Calculated properties

crystal  space group  theory  remark  largest lasting magnetic moment of any d shell in the paramagnetic regime [μB]  highest instantaneous on-site magnetic moment of the d electrons [μB]
yttrium manganese copper carbide Y2MnCuC  P4/mmm  PBEsol+DMFT  not the ground state  2.409  2.876